Simulation summary

We ran r2SCAN+rVV10 on Si<sub>2</sub>Cl<sub>6</sub> on an amorphous HfO<sub>2</sub> film surface with [OH] = 6.7 nm⁻² (coverage 0.84 per nm², intact) (remark: one small patch, and a learned potential made the glass; at best metastable, as a reacted form is lower in r2SCAN+rVV10) and found that its deformation energy of the surface is 2.09 eV, its ΔE<sub>def</sub> of the adsorbate is 3.51 eV, its interaction energy of the strained adsorbate and surface in the distortion/interaction analysis is -7.36 eV and its nonlocal correlation contribution to the adsorption energy (dispersion) is -0.59 eV.
When an O atom (neighbours In at 2.06 Å (which has 6 O), In at 2.11 Å (6 O), In at 2.17 Å (5 O)) in a-In<sub>2</sub>O<sub>3</sub> (defect-free, quenched sample 3, 1 eV broadening, energy scale calibrated to ZnO's measured peak) is calculated with r2SCAN with a full core hole (remark: not checked against measurements; a learned potential made the glass), the O K-edge XAS peak cross-section (1st of 3 peaks) is 1.03 Mb, the absolute height of the 2nd of 3 peaks in the oxygen K-edge absorption spectrum is 0.63 Mb and the peak absorption cross section σ<sub>peak</sub> at the oxygen K edge (3rd peak out of 3) is 0.68 Mb.